the reaction CH3C(CH2)CH2* → CH3C(CH)CH2* + H* on Mo(321); harmonic transition-state theory on rev-vdW-DF2 (remark: this method missed its lab check on barriers); log10 k_fwd (s⁻¹) at 200 °C 5.5; log10 k_fwd (s⁻¹) at 300 °C 6.7; log10 k_fwd (s⁻¹) at 400 °C 7.6; base-10 logarithm of the per-site reverse rate constant in s⁻¹ at 300 °C and unit coverages 3.3